amorphous MoO3 surface bearing 4.1 OH groups per square nanometer, a model of the native oxide on Mo metal, reaction O-H* + Hf(NMe2)4 → O-Hf(NMe2)3* + HNMe2 (Hf(NMe2)4 = tetrakis(dimethylamido)hafnium) at a full inhibitor layer of acetic acid (bound by AcOH + OH* → C2H3O2* + H2O; 4.1 per nm²), less one molecule per cell,, supercell area 1.46 nm², p_gas = 10 Pa | transition-state theory on optB88-vdW//r²SCAN+rVV10 (remark: not checked against measurements; a structure isn't fully relaxed; from a constrained structure, not a true saddle; its electronic state is in doubt; one patch of a glass that a learned potential made; the reference layer relaxed to a lower form; the true top may be higher; with estimated vibrations) | Arrhenius activation energy of the reaction from the adsorbed state (250 °C): 0.18 eV | log10 of the rate constant of the reaction from the adsorbed state in s⁻¹ (250 °C): 11.3 | log10 of the reverse rate constant in s⁻¹ (250 °C): 2.7
bare Mo(110) slab, reaction Mo(CO)6 → Mo(CO)5* + CO* at a full inhibitor layer of hexanethiol (bound by HexSH → C6H13* + S* + ½ H2; 2.6 per nm²), supercell area 1.54 nm², p_gas = 10 Pa | transition-state theory on r²SCAN+rVV10 (remark: not checked against measurements; from a constrained structure, not a true saddle; other bonds change too; the inhibitors move aside, over an unknown barrier; the top may be a constrained point on the way into the layer; with estimated vibrations) | Arrhenius activation energy of the reaction from the adsorbed state (250 °C): 0.53 eV | log10 of the prefactor of the reaction from the adsorbed state in s⁻¹ (250 °C): 10.8 | log10 of the rate constant of the reaction from the adsorbed state in s⁻¹ (250 °C): 5.7 | log10 of the reverse rate constant in s⁻¹ (250 °C): -1.6 | log10 of the forward rate per site in s⁻¹, ignoring the reverse reaction (250 °C): -1.8
Si-H-terminated α-cristobalite SiO2(101) (4.9 groups/nm²), reaction Si-H* + BuSH → Si-SBu* + H2 (BuSH = butanethiol), supercell area 1.63 nm², p_gas = 10 Pa | transition-state theory on r²SCAN+rVV10 (remark: this method missed its lab check on sticking probabilities) | Arrhenius activation energy of the reaction from the adsorbed state (250 °C): 1.87 eV | log10 of the prefactor of the reaction from the adsorbed state in s⁻¹ (250 °C): 11.7 | log10 of the rate constant of the reaction from the adsorbed state in s⁻¹ (250 °C): -6.3 | log10 of the reverse rate constant in s⁻¹ (250 °C): -13.8 | log10 of the reaction probability per collision (250 °C): -20.0
bare Ru(0001), reaction Ti(NMe2)4 → C8H23N4Ti* + H* (by C-H scission; Ti(NMe2)4 = tetrakis(dimethylamido)titanium) at a full inhibitor layer of bis(dimethylamino)dimethylsilane (bound by SiMe2(NMe2)2 → SiC6H17N2* + ½ H2; 1.9 per nm²), 1.57 nm² cell, gas at 10 Pa | transition-state theory on optB88-vdW//r²SCAN+rVV10 (remark: not checked against measurements; the inhibitors move aside, over an unknown barrier; with estimated vibrations) | Arrhenius activation energy of the reaction from the adsorbed state (250 °C): 1.16 eV | log10 of the rate constant of the reaction from the adsorbed state in s⁻¹ (250 °C): -3.0 | log10 of the reverse rate constant in s⁻¹ (250 °C): 9.2 | log10 of the reaction probability per collision (250 °C): -14.9
clean TiN(100), reaction [C4H7O]* + Ru(EtCp)(dmpd) → dmpd* + [C4H7O]Ru(EtCp)* (Ru(EtCp)(dmpd) = (2,4-dimethylpentadienyl)(ethylcyclopentadienyl)ruthenium) at a full inhibitor layer of butanal (bound by butanal → C4H7O* + ½ H2; 5.6 per nm²), less one molecule per cell,, supercell area 1.78 nm², p_gas = 10 Pa | transition-state theory on rev-vdW-DF2//r²SCAN+rVV10 (remark: not checked against measurements; a structure isn't fully relaxed; from a constrained structure, not a true saddle; with estimated vibrations) | Arrhenius activation energy of the reaction from the adsorbed state (250 °C): 5.03 eV | log10 of the rate constant of the reaction from the adsorbed state in s⁻¹ (250 °C): -34.9 | log10 of the reaction probability per collision (250 °C): -49.3
disordered RuO2 layer on Ru(0001), with 3.8 OH per nm² (a model of ruthenium's native oxide), reaction O-H* + Ru(tmm)(CO)3 → O-Ru(CO)3(tmm·H)* (Ru(tmm)(CO)3 = tricarbonyl(trimethylenemethane)ruthenium), supercell area 1.57 nm², p_gas = 10 Pa | transition-state theory on rev-vdW-DF2//r²SCAN+rVV10 (remark: this method missed its lab check on sticking probabilities; a lower path may exist; includes a change of the surface's moments; its electronic state is in doubt; one patch of a glass that a learned potential made; the adsorbed molecule has a nearly broken bond) | Arrhenius activation energy of the reaction from the adsorbed state (250 °C): 0.66 eV | log10 of the rate constant of the reaction from the adsorbed state in s⁻¹ (250 °C): 8.1 | log10 of the forward rate per site in s⁻¹, ignoring the reverse reaction (250 °C): -2.5
amorphous Al2O3 surface with an OH density of 7.2 nm⁻², reaction [C2H3O2]* + WCl5 → Cl* + [C2H3O2]WCl4* at a full inhibitor layer of acetic acid (bound by AcOH + OH* → C2H3O2* + H2O; 5.4 per nm²), supercell area 1.11 nm², p_gas = 10 Pa | transition-state theory on rev-vdW-DF2//r²SCAN+rVV10 (remark: not checked against measurements; from a constrained structure, not a true saddle; one patch of a glass that a learned potential made; the reference layer relaxed to a lower form; the slab has a lower form; with estimated vibrations) | Arrhenius activation energy of the reaction from the adsorbed state (400 °C): 2.27 eV | log10 of the rate constant of the reaction from the adsorbed state in s⁻¹ (400 °C): -3.7 | log10 of the forward rate per site in s⁻¹, ignoring the reverse reaction (400 °C): -10.9
bare W(110) slab, reaction Mo(CO)6 → Mo(CO)5* + CO* at a full inhibitor layer of pyrrole (bound by pyrrole → C4H4N* + ½ H2; 4.7 per nm²), supercell area 1.48 nm², p_gas = 10 Pa | transition-state theory on r²SCAN+rVV10 (remark: not checked against measurements; an unconfirmed saddle; the inhibitors move aside, over an unknown barrier; with estimated vibrations) | Arrhenius activation energy of the reaction from the adsorbed state (250 °C): 1.63 eV | log10 of the prefactor of the reaction from the adsorbed state in s⁻¹ (250 °C): 10.0 | log10 of the rate constant of the reaction from the adsorbed state in s⁻¹ (250 °C): -5.7 | log10 of the reverse rate constant in s⁻¹ (250 °C): -4.6 | log10 of the reaction probability per collision (250 °C): -16.6
β-Si3N4(0001) with 6.0 OH/nm² and 6.0 NH/nm², reaction OH* + BuSH → SBu* + H2O (BuSH = butanethiol), supercell area 1.50 nm², p_gas = 10 Pa | transition-state theory on optB88-vdW//r²SCAN+rVV10 (remark: r2SCAN+rVV10 missed its lab check on sticking probabilities; the slab has a lower form) | Arrhenius activation energy of the reaction from the adsorbed state (250 °C): 2.37 eV | log10 of the rate constant of the reaction from the adsorbed state in s⁻¹ (250 °C): -11.7 | log10 of the reverse rate constant in s⁻¹ (250 °C): -2.2 | log10 of the reaction probability per collision (250 °C): -22.9
hydroxylated m-ZrO2(-111) slab carrying 4.5 bridging OH per nm², reaction Ru(tmm)(CO)3 → Ru(tmm)(CO)2* + CO (Ru(tmm)(CO)3 = tricarbonyl(trimethylenemethane)ruthenium) at a full inhibitor layer of trimethoxy(propyl)silane (bound by Si(nPr)(OMe)3 + H* → SiC5H13O2* + CH4O; 2.3 per nm²), less one molecule per cell,, supercell area 1.33 nm², p_gas = 10 Pa | transition-state theory on r²SCAN+rVV10 (remark: not checked against measurements; with estimated vibrations) | Arrhenius activation energy of the reaction from the adsorbed state (250 °C): 1.98 eV | log10 of the prefactor of the reaction from the adsorbed state in s⁻¹ (250 °C): 13.1 | log10 of the rate constant of the reaction from the adsorbed state in s⁻¹ (250 °C): -6.0 | log10 of the reaction probability per collision (250 °C): -12.8
amorphous HfO2 surface with an OH density of 6.7 nm⁻², reaction O-H* + RuCp2 → O-Ru(C5H5)* + CpH (RuCp2 = bis(cyclopentadienyl)ruthenium), supercell area 1.19 nm², p_gas = 10 Pa | transition-state theory on optB88-vdW//r²SCAN+rVV10 (remark: r2SCAN+rVV10 missed its lab check on sticking probabilities; one patch of a glass that a learned potential made) | Arrhenius activation energy of the reaction from the adsorbed state (250 °C): 1.93 eV | log10 of the rate constant of the reaction from the adsorbed state in s⁻¹ (250 °C): -6.8 | log10 of the reverse rate constant in s⁻¹ (250 °C): 6.8 | log10 of the reaction probability per collision (250 °C): -13.6
amorphous TiO2 surface with an OH density of 4.1 nm⁻², reaction O-H* + HfCl4 → O-HfCl3* + HCl at a full inhibitor layer of bis(dimethylamino)dimethylsilane (bound by SiMe2(NMe2)2 + H* → SiC4H12N* + C2H7N; 2.0 per nm²), supercell area 1.46 nm², p_gas = 10 Pa | transition-state theory on r²SCAN+rVV10 (remark: not checked against measurements; from a constrained structure, not a true saddle; one patch of a glass that a learned potential made; the products lie above the transition state; with estimated vibrations) | Arrhenius activation energy of the reaction from the adsorbed state (250 °C): 0.63 eV | log10 of the prefactor of the reaction from the adsorbed state in s⁻¹ (250 °C): 13.1 | log10 of the rate constant of the reaction from the adsorbed state in s⁻¹ (250 °C): 7.1 | log10 of the reaction probability per collision (250 °C): -0.3
Si(100)-(2×1), with one H on each dimer atom, reaction BuSH → SBu* + H* (by S-H scission, opening one of the surface's Si-Si bonds; BuSH = butanethiol), 1.18 nm² cell, gas at 10 Pa | transition-state theory on HSE06-D3(BJ)//r²SCAN+rVV10 (remark: r2SCAN+rVV10 missed its lab check on sticking probabilities) | Arrhenius activation energy of the reaction from the adsorbed state (250 °C): 1.34 eV | log10 of the rate constant of the reaction from the adsorbed state in s⁻¹ (250 °C): -0.6 | log10 of the reverse rate constant in s⁻¹ (250 °C): -4.0 | log10 of the reaction probability per collision (250 °C): -13.5
Cu2O(100) with 5.6 bridging OH/nm² (model of native copper oxide), reaction [C5H7O2]* + Hf(NMe2)4 → NMe2* + [C5H7O2]Hf(NMe2)3* (Hf(NMe2)4 = tetrakis(dimethylamido)hafnium) at a full inhibitor layer of acetylacetone (enol) (bound by Hacac + OH* → C5H7O2* + H2O; 2.8 per nm²), supercell area 1.43 nm², p_gas = 10 Pa | transition-state theory on r²SCAN+rVV10 (remark: not checked against measurements; from a constrained structure, not a true saddle; with estimated vibrations) | Arrhenius activation energy of the reaction from the adsorbed state (250 °C): 1.91 eV | log10 of the prefactor of the reaction from the adsorbed state in s⁻¹ (250 °C): 9.9 | log10 of the rate constant of the reaction from the adsorbed state in s⁻¹ (250 °C): -8.5 | log10 of the forward rate per site in s⁻¹, ignoring the reverse reaction (250 °C): -18.6
bare Cu(111) slab, reaction Si2Cl6 → Si(SiCl3)Cl2* + Cl*, supercell area 0.88 nm², p_gas = 10 Pa | transition-state theory on rev-vdW-DF2//r²SCAN+rVV10 (remark: this method missed its lab check on sticking probabilities; a lower, reacted state exists; with estimated vibrations) | Arrhenius activation energy of the reaction from the adsorbed state (250 °C): 0.73 eV | log10 of the rate constant of the reaction from the adsorbed state in s⁻¹ (250 °C): 5.7 | log10 of the reverse rate constant in s⁻¹ (250 °C): -4.1 | log10 of the reaction probability per collision (250 °C): -7.6
bare cubic TaN(100), distorted, reaction MoO2Cl2 → MoO2Cl* + Cl*, supercell area 1.54 nm², p_gas = 10 Pa | transition-state theory on optB88-vdW//r²SCAN+rVV10 (remark: r2SCAN+rVV10 missed its lab check on sticking probabilities; a higher saddle may lie on the way; a structure isn't fully relaxed; its electronic state is in doubt; the ideal slab's distortion is peculiar to this cell; the saddle may be that of another motion) | Arrhenius activation energy of the reaction from the adsorbed state (250 °C): 0.91 eV | log10 of the rate constant of the reaction from the adsorbed state in s⁻¹ (250 °C): 4.0 | log10 of the forward rate per site in s⁻¹, ignoring the reverse reaction (250 °C): 3.8